Relaxed structures from a DFT study of Ge on In's site at the In core of the perfect 60° dislocation in InP (F-43m)

They can include metastable forms and reference structures, such as a clean host or a free molecule. Learned potentials proposed many of the starting structures, and made any amorphous part.

The defect in the dipole's cell (GeIn287P288, charge -1), relaxed in r2SCAN:
576
Lattice="19.6787 -20.5315 -0.9592 23.5939 20.5315 0.4259 0 0 16.707" pbc="T T T"
P 23.93 -3.846 -0.07
In 19.052 -2.975 -0.071
In 26.341 -2.985 -0.063
P 16.71 -3.881 0.039
P 21.711 -7.254 0.122
P 29.063 -7.216 0.128
In 24.116 -6.405 0.086
P 31.488 -3.637 0.07
P 21.517 -17.534 0.214
In 23.973 -16.661 0.205
P 24.135 -14.095 0.225
In 26.58 -13.265 0.227
P 26.633 -10.681 0.189
In 21.779 -9.814 0.201
In 29.067 -9.819 0.21
In 16.905 -6.419 0.208
In 31.484 -6.262 0.177
P 11.42 -0.631 0.238
In 16.803 -16.659 0.288
P 16.955 -14.109 0.35
In 19.349 -13.234 0.27
P 19.38 -10.679 0.265
In 14.619 -9.85 0.404
P 14.549 -7.319 0.413
In 34.05 -2.905 0.386
P 12.24 -10.715 0.543
In 12.06 -3.084 0.456
In 9.823 -6.616 0.648
P 42.166 -0.475 0.558
P 7.408 -7.333 0.773
P 9.8 -4.127 0.805
P 34.766 -0.444 0.771
In 37.383 0.481 0.783
P 38.003 2.998 0.814
In 5.35 -2.935 0.936
In 33.432 4.022 0.938
In 35.856 7.299 0.901
P 33.45 6.535 1.027
P 6.035 -0.449 1.143
In 1.332 0.465 1.096
In 31.015 10.682 1.116
In 8.568 0.384 1.164
P 9.212 2.897 1.193
P 31.154 3.001 1.157
In 28.659 7.353 1.187
P 14.205 9.822 1.249
P 28.616 9.878 1.216
In 11.795 3.605 1.276
P 11.773 6.252 1.252
P 26.314 6.411 1.311
In 14.188 7.208 1.315
P 21.483 9.811 1.341
In 16.641 10.671 1.317
In 23.882 10.69 1.313
P 23.945 13.248 1.349
P 16.72 13.252 1.313
In 26.339 14.15 1.306
P 16.859 2.955 1.44
In 26.469 3.86 1.38
P 19.115 6.39 1.379
In 21.521 7.248 1.372
In 19.167 14.084 1.357
P 19.401 16.641 1.413
P 26.537 16.7 1.399
In 21.854 17.542 1.438
P 14.923 -0.555 1.466
P 24.116 2.957 1.471
In 19.268 3.824 1.47
In 17.266 0.404 1.627
P 22.163 -0.463 1.711
P 29.511 -0.359 1.691
In 24.532 0.421 1.696
P 20.281 -3.849 2.038
In 22.664 -2.989 1.994
P 27.663 -3.803 2.059
In 15.5 -3.004 2.109
In 30.087 -2.856 2.096
P 25.369 -7.246 2.187
In 20.487 -6.399 2.205
In 27.791 -6.377 2.201
In 20.359 -16.66 2.31
In 22.942 -13.233 2.315
P 22.99 -10.667 2.29
P 30.275 -10.728 2.312
In 25.411 -9.818 2.271
P 18.108 -7.274 2.297
P 32.723 -7.168 2.29
P 17.946 -17.567 2.354
P 20.527 -14.101 2.35
In 18.188 -9.82 2.358
In 35.195 -6.383 2.435
P 35.375 -3.814 2.44
In 15.806 -13.23 2.45
P 15.805 -10.691 2.483
In 13.36 -6.479 2.515
P 13.221 -3.958 2.523
In 37.903 -3.026 2.544
In 11.047 -9.909 2.648
In 31.65 0.839 2.582
P 11.013 -7.4 2.718
P 38.688 -0.56 2.691
In 41.085 0.425 2.659
Ge 35.271 0.972 2.725
In 6.281 -6.443 2.88
In 8.77 -3.175 2.922
In 36.885 3.953 2.898
P 6.368 -3.908 3.006
P 37.007 6.474 2.988
P 34.461 3.166 3.083
In 32.25 7.368 3.114
P 2.445 -0.427 3.192
In 4.914 0.461 3.228
In 29.956 4.04 3.172
P 32.218 9.883 3.186
P 9.521 -0.732 3.284
P 5.478 2.992 3.253
In 7.989 3.795 3.278
P 8.104 6.38 3.281
P 29.862 6.553 3.254
In 10.569 7.185 3.328
In 13.002 10.745 3.323
In 27.444 10.722 3.32
In 13.557 0.257 3.429
P 13.139 2.84 3.387
P 27.679 2.979 3.449
P 15.452 6.369 3.421
In 25.121 7.273 3.402
P 17.858 9.812 3.414
P 25.067 9.826 3.394
In 20.28 10.666 3.431
P 20.357 13.231 3.45
P 27.477 13.261 3.381
In 22.773 14.112 3.446
In 15.556 3.782 3.497
In 22.905 3.835 3.547
P 22.739 6.392 3.462
In 17.875 7.235 3.459
P 23.002 16.67 3.522
In 25.423 17.591 3.499
P 20.521 2.967 3.577
In 28.116 0.435 3.692
P 18.548 -0.455 3.758
P 25.77 -0.474 3.807
In 20.924 0.424 3.769
P 23.927 -3.849 4.11
In 19.053 -2.972 4.107
In 26.339 -2.99 4.112
P 16.712 -3.878 4.216
P 31.577 -3.548 4.225
P 21.709 -7.257 4.299
P 29.092 -7.183 4.303
In 24.115 -6.408 4.263
In 31.518 -6.199 4.347
P 21.52 -17.532 4.394
In 16.796 -16.682 4.445
In 23.976 -16.658 4.385
P 24.141 -14.09 4.403
In 26.586 -13.255 4.405
In 19.346 -13.242 4.444
P 19.378 -10.685 4.441
P 26.644 -10.668 4.365
In 21.777 -9.817 4.377
In 29.08 -9.795 4.385
In 16.908 -6.415 4.386
P 11.419 -0.63 4.414
P 16.953 -14.127 4.522
In 34.21 -2.806 4.485
In 14.623 -9.841 4.584
P 14.552 -7.312 4.591
In 12.059 -3.083 4.633
P 12.243 -10.695 4.726
P 35.107 -0.326 4.694
In 9.822 -6.616 4.825
P 42.157 -0.466 4.772
In 37.619 0.385 4.787
P 38.001 2.947 4.934
P 7.408 -7.333 4.95
P 9.799 -4.127 4.982
In 5.35 -2.934 5.114
In 35.855 7.323 5.091
In 33.371 4.107 5.209
P 33.436 6.608 5.201
P 6.038 -0.449 5.323
In 8.569 0.385 5.342
In 1.33 0.465 5.293
P 31.019 3.264 5.325
In 31.014 10.681 5.293
P 9.214 2.899 5.372
P 11.775 6.254 5.429
In 28.667 7.339 5.368
P 14.207 9.826 5.427
P 28.618 9.869 5.395
In 11.797 3.607 5.453
In 26.477 3.859 5.52
P 26.317 6.41 5.484
In 14.189 7.212 5.493
In 21.524 7.248 5.547
P 21.485 9.81 5.519
In 16.641 10.679 5.497
In 23.884 10.689 5.49
P 23.946 13.247 5.527
P 16.718 13.263 5.491
In 19.166 14.088 5.545
In 26.34 14.151 5.481
P 14.923 -0.554 5.642
In 31.549 0.78 5.559
P 16.86 2.956 5.617
P 24.124 2.958 5.643
In 19.269 3.824 5.647
P 19.117 6.39 5.556
P 19.39 16.648 5.608
P 26.537 16.701 5.576
In 21.845 17.55 5.614
In 17.266 0.405 5.803
P 22.179 -0.458 5.89
P 29.349 -0.4 5.851
In 24.553 0.424 5.874
P 20.282 -3.848 6.216
P 27.685 -3.798 6.23
In 22.665 -2.986 6.172
In 15.5 -3.003 6.286
In 30.125 -2.856 6.251
In 25.414 -9.815 6.446
P 25.376 -7.242 6.362
In 20.488 -6.399 6.382
In 27.799 -6.371 6.374
P 17.933 -17.563 6.528
In 20.352 -16.659 6.485
P 20.525 -14.101 6.527
In 22.941 -13.232 6.492
P 22.992 -10.666 6.467
P 30.28 -10.718 6.487
In 18.188 -9.823 6.534
P 18.109 -7.275 6.474
P 32.729 -7.145 6.461
In 15.802 -13.239 6.619
In 35.193 -6.337 6.597
P 35.371 -3.744 6.62
P 15.807 -10.698 6.657
In 13.36 -6.476 6.693
P 13.22 -3.955 6.701
In 37.902 -2.991 6.739
In 11.045 -9.902 6.832
In 33.975 0.685 6.835
P 11.013 -7.395 6.898
P 38.611 -0.5 6.92
In 41.046 0.434 6.873
In 36.937 3.903 7.036
In 6.282 -6.444 7.058
In 8.77 -3.174 7.1
P 37.013 6.436 7.148
P 6.368 -3.908 7.184
P 34.546 3.15 7.204
In 32.246 7.385 7.312
P 2.451 -0.432 7.38
In 4.918 0.461 7.409
P 5.481 2.993 7.432
In 29.889 4.053 7.431
P 32.215 9.898 7.372
P 9.521 -0.732 7.463
In 7.99 3.798 7.456
P 8.107 6.384 7.458
P 29.857 6.568 7.462
In 10.572 7.193 7.504
In 27.445 10.724 7.494
In 13.006 10.761 7.496
In 13.558 0.258 7.606
P 13.14 2.842 7.564
P 27.624 3.011 7.649
P 15.454 6.371 7.598
P 22.739 6.393 7.639
In 17.877 7.237 7.636
In 25.122 7.271 7.577
P 17.861 9.814 7.59
P 25.069 9.824 7.571
In 20.284 10.664 7.61
P 20.36 13.229 7.632
P 27.477 13.263 7.557
In 22.776 14.113 7.623
In 15.558 3.783 7.674
In 22.909 3.837 7.719
P 22.999 16.671 7.697
In 25.422 17.587 7.678
P 20.524 2.968 7.752
P 18.548 -0.456 7.933
In 20.924 0.424 7.941
In 28.134 0.508 7.896
P 25.797 -0.458 7.994
P 23.939 -3.842 8.283
In 19.052 -2.973 8.283
In 26.352 -2.979 8.28
In 24.12 -6.403 8.438
P 16.71 -3.88 8.392
P 31.571 -3.559 8.414
P 26.644 -10.669 8.542
P 21.714 -7.254 8.475
P 29.091 -7.186 8.48
In 31.516 -6.209 8.527
P 21.514 -17.532 8.569
In 16.798 -16.684 8.628
In 23.972 -16.658 8.561
P 24.139 -14.09 8.58
In 26.585 -13.256 8.581
In 19.342 -13.242 8.621
P 19.379 -10.685 8.618
In 21.778 -9.815 8.553
In 29.079 -9.798 8.563
In 16.906 -6.418 8.562
P 11.419 -0.627 8.592
P 16.948 -14.127 8.698
In 34.192 -2.86 8.725
In 14.622 -9.849 8.757
P 14.551 -7.318 8.766
In 12.06 -3.081 8.811
P 12.245 -10.715 8.897
P 34.941 -0.368 8.942
In 9.823 -6.613 9.004
P 42.151 -0.469 8.958
In 37.431 0.442 8.961
P 7.408 -7.328 9.131
P 37.992 2.958 9.123
P 9.8 -4.125 9.16
In 5.348 -2.936 9.292
In 33.454 4.06 9.316
In 35.859 7.298 9.251
P 33.443 6.569 9.372
P 6.034 -0.45 9.505
In 8.567 0.385 9.521
In 1.323 0.465 9.472
P 9.213 2.899 9.549
P 31.089 3.213 9.486
In 31.014 10.687 9.479
In 11.796 3.609 9.63
P 11.775 6.257 9.605
In 28.655 7.367 9.556
P 14.207 9.834 9.6
P 28.614 9.889 9.58
In 26.443 3.873 9.733
P 19.119 6.391 9.733
P 26.311 6.42 9.671
In 14.19 7.216 9.667
In 21.526 7.248 9.727
P 21.487 9.812 9.7
In 16.64 10.693 9.665
In 23.887 10.689 9.668
P 23.946 13.248 9.706
P 16.712 13.282 9.653
In 19.165 14.097 9.72
In 26.341 14.146 9.662
P 14.926 -0.555 9.818
P 16.863 2.956 9.793
P 24.103 2.955 9.829
In 19.273 3.824 9.824
P 19.391 16.658 9.789
P 26.535 16.697 9.757
In 21.85 17.546 9.795
In 17.269 0.404 9.98
In 24.54 0.421 10.043
P 22.17 -0.463 10.064
P 29.322 -0.42 10.051
In 22.665 -2.989 10.344
P 20.282 -3.849 10.39
P 27.681 -3.801 10.407
In 30.125 -2.89 10.448
In 31.413 0.868 10.367
P 25.374 -7.244 10.538
In 15.501 -3.004 10.463
P 22.99 -10.667 10.643
In 25.412 -9.817 10.623
P 18.108 -7.276 10.65
P 32.726 -7.157 10.641
In 20.487 -6.4 10.557
In 27.797 -6.377 10.551
P 17.929 -17.571 10.708
In 20.347 -16.662 10.663
P 20.521 -14.103 10.704
In 22.938 -13.234 10.668
P 30.277 -10.723 10.664
In 18.187 -9.824 10.71
In 15.803 -13.238 10.798
P 15.806 -10.698 10.834
In 35.196 -6.371 10.788
P 35.378 -3.792 10.826
In 13.36 -6.48 10.868
P 13.221 -3.959 10.876
In 37.896 -2.982 10.92
In 11.049 -9.912 11.002
In 40.992 0.432 11.033
P 11.014 -7.403 11.072
P 38.535 -0.472 11.051
In 34.043 0.67 11.148
In 6.282 -6.445 11.239
In 36.948 3.915 11.233
In 8.77 -3.174 11.277
P 37.012 6.444 11.327
P 6.369 -3.91 11.361
P 34.56 3.152 11.38
In 32.262 7.366 11.481
P 32.22 9.881 11.546
P 9.524 -0.733 11.638
P 2.434 -0.428 11.564
In 4.907 0.461 11.589
P 5.474 2.992 11.609
In 7.986 3.796 11.632
In 29.918 4.065 11.581
P 8.104 6.381 11.634
P 29.864 6.572 11.63
P 13.141 2.841 11.739
In 10.569 7.188 11.68
In 27.446 10.718 11.688
In 13.003 10.752 11.674
P 27.479 13.258 11.74
In 13.559 0.257 11.782
P 27.65 3.009 11.822
In 15.558 3.784 11.848
P 15.453 6.372 11.771
P 22.74 6.39 11.82
In 17.875 7.243 11.808
In 25.121 7.274 11.766
P 17.856 9.822 11.761
P 25.068 9.825 11.753
In 20.279 10.673 11.786
P 20.353 13.24 11.81
In 22.772 14.115 11.801
P 20.522 2.966 11.934
In 22.905 3.834 11.91
P 22.993 16.674 11.883
In 25.417 17.589 11.855
P 18.551 -0.456 12.111
In 20.928 0.422 12.123
In 28.078 0.492 12.106
P 25.758 -0.474 12.174
P 23.929 -3.849 12.459
In 19.053 -2.974 12.459
In 26.341 -2.992 12.459
In 24.114 -6.408 12.614
P 16.711 -3.881 12.569
P 31.57 -3.573 12.602
P 21.503 -17.536 12.749
In 23.964 -16.662 12.738
P 26.64 -10.673 12.718
In 21.775 -9.818 12.73
In 29.076 -9.805 12.74
P 21.709 -7.258 12.651
P 29.086 -7.193 12.658
In 16.906 -6.419 12.738
In 31.514 -6.225 12.71
In 16.805 -16.683 12.811
P 24.134 -14.094 12.756
In 26.581 -13.26 12.758
In 19.342 -13.243 12.799
P 19.377 -10.686 12.795
P 11.422 -0.631 12.767
P 16.948 -14.127 12.877
In 14.621 -9.849 12.934
P 14.55 -7.319 12.943
In 34.201 -2.897 12.926
In 12.06 -3.085 12.987
P 12.243 -10.716 13.074
P 42.09 -0.452 13.137
In 9.823 -6.618 13.178
P 35 -0.424 13.205
In 37.464 0.43 13.171
P 7.409 -7.34 13.307
P 9.8 -4.129 13.335
P 38.004 2.955 13.309
In 35.857 7.298 13.432
In 5.351 -2.935 13.467
In 33.456 4.045 13.498
In 1.283 0.464 13.649
P 31.088 3.197 13.649
P 33.444 6.556 13.552
P 6.043 -0.451 13.674
In 8.572 0.385 13.695
P 9.214 2.898 13.724
In 31.017 10.673 13.653
In 11.797 3.607 13.805
P 11.775 6.253 13.78
In 14.19 7.211 13.844
In 28.676 7.327 13.753
P 14.207 9.826 13.776
P 28.622 9.858 13.763
In 16.641 10.684 13.846
In 23.881 10.689 13.844
P 16.713 13.27 13.845
In 26.339 14.151 13.835
In 26.475 3.866 13.921
P 19.114 6.391 13.906
P 26.319 6.413 13.851
In 21.52 7.247 13.901
P 21.483 9.809 13.87
P 23.947 13.246 13.879
In 19.159 14.112 13.9
P 26.538 16.699 13.928
P 14.923 -0.557 13.995
P 16.858 2.955 13.969
P 24.124 2.957 14.009
In 19.266 3.824 14
P 19.371 16.679 13.981
In 21.835 17.555 13.977
P 22.176 -0.459 14.249
P 29.307 -0.435 14.228
In 17.265 0.403 14.155
In 24.549 0.423 14.245
In 22.664 -2.988 14.524
In 31.419 0.832 14.499
P 20.282 -3.848 14.567
P 27.659 -3.814 14.584
In 15.5 -3.006 14.639
In 30.098 -2.91 14.62
P 25.365 -7.251 14.715
In 20.487 -6.399 14.734
In 27.787 -6.388 14.727
In 20.34 -16.665 14.844
In 22.935 -13.237 14.845
P 22.986 -10.671 14.82
P 30.275 -10.73 14.841
In 25.408 -9.823 14.799
P 18.108 -7.275 14.827
P 32.722 -7.172 14.822
P 17.92 -17.572 14.899
P 20.518 -14.105 14.882
In 18.188 -9.822 14.887
In 15.802 -13.235 14.976
P 15.806 -10.696 15.01
In 13.359 -6.482 15.045
In 35.191 -6.377 14.977
P 35.354 -3.8 15.046
P 13.22 -3.96 15.053
In 37.867 -2.96 15.117
In 11.046 -9.913 15.178
P 11.012 -7.405 15.248
In 40.945 0.433 15.239
P 38.467 -0.441 15.321
In 34.013 0.65 15.345
In 6.282 -6.444 15.411
In 36.964 3.91 15.421
P 6.369 -3.909 15.536
In 8.771 -3.175 15.452
P 37.012 6.442 15.505
P 34.576 3.128 15.554
P 2.45 -0.432 15.713
In 32.265 7.352 15.664
P 32.219 9.869 15.725
P 9.523 -0.733 15.815
In 4.916 0.461 15.753
P 5.477 2.991 15.781
In 7.988 3.794 15.807
In 29.969 3.978 15.815
P 8.103 6.379 15.81
P 29.885 6.504 15.825
P 13.138 2.839 15.917
P 15.451 6.369 15.95
In 10.569 7.183 15.856
In 25.116 7.273 15.938
P 17.857 9.811 15.94
P 25.065 9.826 15.926
In 13.003 10.741 15.85
In 27.441 10.727 15.85
P 27.476 13.265 15.911
In 13.558 0.256 15.959
P 27.669 2.985 16.01
In 15.555 3.781 16.026
P 22.735 6.392 15.993
In 17.874 7.235 15.986
In 20.279 10.664 15.958
P 20.359 13.228 15.974
In 22.775 14.112 15.973
P 23.002 16.668 16.046
In 25.423 17.587 16.028
P 20.52 2.968 16.107
In 22.905 3.836 16.081
P 18.544 -0.457 16.287
In 20.918 0.423 16.297
In 28.146 0.471 16.341
P 25.797 -0.463 16.364
